DFT results

monoclinic LaGeS3 in P2_1/c, V_S^{0} by r²SCAN+rVV10 -> total magnetic moment change ΔM upon vacancy formation 0.00 Bohr magnetons
ZrTiC in Imma, (110) surface, slab: large by the study of adsorption in BEEF-vdW (on RPBE's structures) -> standard deviation of the hydrogen adsorption energy over the BEEF-vdW ensemble 0.14 eV
orthorhombic BaAu2SnS4 in C222_1 by the study of doping limits (r²SCAN, against HSE06's band edges) -> n-type Fermi-level pinning position below the conduction band edge 0.39 eV
tetragonal MnFeGa2 in P4/mmm, double counting: fixed, kelvin: 600 by r²SCAN+DMFT at 600 K with a fixed double counting -> proportion of states on the magnetic ions at the poorer edge of the DMFT band gap, defined as 0 if the gap is absent or set by a broad band 0.00 %